a Ge dangling bond (backed by two Ge and one Si) with added SH near the interface of SiO2 on relaxed Si0.25Ge0.75(001) (0.5 Å deep in Si0.25Ge0.75, measured from interface 2) was studied in HSE06 (remark: one site in one model; shallow levels aren't counted; a lower structure may be missing; its depth differs with its charge), where its charge state with the lowest formation energy at every Fermi level in the Si0.25Ge0.75 gap equals 0.00 e.